DFT results

The band of the Si-C stretch of CH2 bonded to C and Si (mixed with the skeletal bend at Si bonded to C, two Cl and O; symmetric Si-O stretch of O bonded to two Si; one mode per cell) at the reacting site after the step O-H* + Si(nPr)Cl3 → O-Si(nPr)Cl2* + HCl on a-SiO2 surface at a coverage of 4.1 OH/nm² (1.5 nm² per periodic cell) was studied in rev-vdW-DF2 (remark: one small patch, and a learned potential made the glass; the product may have lower forms), where its average length of the bonds undergoing the stretching vibration equals 1.851 angstrom.